crystal & space group & functional & volume [Å³/atom] \\
\hline
Ti4B4H & Pmm2 & r2SCAN meta-GGA & 10 \\